Simulation summary

monoclinic Rb2NaIrBr6 [C2/m, No. 12] was studied in r²SCANh, where its computed band gap equals 2.91 eV.

Within HSE06, the (001) surface of NbPt2Pd6 [C2/m] (5.9 Å film) is found to have a computed band gap of 0.00 eV.